Simulation summary

[r²SCAN] ZrCoNi (Imma): magnitude of the Co quadrupole coupling constant = 26.0 MHz, highest ν_NQR(Co) = 5.47 MHz, main component Vzz of the EFG tensor at Ni = -3.42 ×10²¹ V/m², asymmetry parameter of the electric field gradient at Ni = 0.20, magnitude of the Ni quadrupole coupling constant = 13.4 MHz, highest ν_NQR(Ni) = 6.74 MHz
[r²SCAN] SnRuHf (Pnma): magnitude of the Ru quadrupole coupling constant = 83.7 MHz, highest ν_NQR(Ru) = 23.1 MHz, main component Vzz of the EFG tensor at Sn = 11.1 ×10²¹ V/m², asymmetry parameter of the electric field gradient at Sn = 0.18
[r²SCAN] Mo3V2Ti2 (C2/m): magnitude of the V quadrupole coupling constant = 1.21 MHz, highest ν_NQR(V) = 0.232 MHz
[r2SCAN+rVV10] Zr2BBr2 (R-3m): magnitude of the B quadrupole coupling constant = 0.060 MHz, highest ν_NQR(B) = 0.030 MHz, main component Vzz of the EFG tensor at Br = 4.98 ×10²¹ V/m², asymmetry parameter of the electric field gradient at Br = 0.00, magnitude of the Br quadrupole coupling constant = 37.2 MHz, highest ν_NQR(Br) = 18.6 MHz
[r2SCAN+rVV10] BiRhBaSb (Cmcm): magnitude of the Sb quadrupole coupling constant = 222 MHz, highest ν_NQR(Sb) = 66.4 MHz
[r2SCAN+rVV10] Hg2NaRbI6 (R3): magnitude of the Na quadrupole coupling constant = 0.470 MHz, highest ν_NQR(Na) = 0.235 MHz
[r²SCAN] RhPS (Pca21): magnitude of the S quadrupole coupling constant = 14.4 MHz, highest ν_NQR(S) = 7.18 MHz
[r²SCAN] Sn3Pd4Sr2Sb (P-4m2): magnitude of the Sb quadrupole coupling constant = 238 MHz, highest ν_NQR(Sb) = 71.5 MHz
[r²SCAN] CaNbNi10 (Pmmm): magnitude of the Nb quadrupole coupling constant = 90.9 MHz, highest ν_NQR(Nb) = 15.1 MHz
[r2SCAN+U+rVV10] MnCu2BaBr8 (C2/m): magnitude of the Cu quadrupole coupling constant = 51.7 MHz, highest ν_NQR(Cu) = 29.0 MHz, main component Vzz of the EFG tensor at Mn = -1.26 ×10²¹ V/m², asymmetry parameter of the electric field gradient at Mn = 0.11, magnitude of the Mn quadrupole coupling constant = 10.0 MHz, highest ν_NQR(Mn) = 3.00 MHz
[r²SCAN] CaZn3C4O12 (R32): magnitude of the Zn quadrupole coupling constant = 3.01 MHz, highest ν_NQR(Zn) = 0.880 MHz
[r²SCAN] La2Ir3Ga (R-3m): magnitude of the Ga quadrupole coupling constant = 24.2 MHz, highest ν_NQR(Ga) = 12.1 MHz
[r²SCAN] CaHfO3 (R-3): magnitude of the Hf quadrupole coupling constant = 802 MHz, highest ν_NQR(Hf) = 172 MHz, main component Vzz of the EFG tensor at O = -0.67 ×10²¹ V/m², asymmetry parameter of the electric field gradient at O = 0.43, magnitude of the O quadrupole coupling constant = 0.413 MHz, highest ν_NQR(O) = 0.120 MHz
[r²SCAN] PdNiCo2 (P4/nmm): magnitude of the Pd quadrupole coupling constant = 36.2 MHz, highest ν_NQR(Pd) = 10.9 MHz
[r²SCAN] HfZrTiAl (I-4m2): magnitude of the Zr quadrupole coupling constant = 16.2 MHz, highest ν_NQR(Zr) = 4.85 MHz, main component Vzz of the EFG tensor at Ti = 0.73 ×10²¹ V/m², asymmetry parameter of the electric field gradient at Ti = 0.16, magnitude of the Ti quadrupole coupling constant = 4.37 MHz, highest ν_NQR(Ti) = 0.933 MHz
[r²SCAN] CoYLa2Ca (P4/mmm): magnitude of the La quadrupole coupling constant = 33.3 MHz, highest ν_NQR(La) = 6.90 MHz, main component Vzz of the EFG tensor at Y = -14.8 ×10²¹ V/m², asymmetry parameter of the electric field gradient at Y = 0.00, main component Vzz of the EFG tensor at Co = -7.81 ×10²¹ V/m², asymmetry parameter of the electric field gradient at Co = 0.00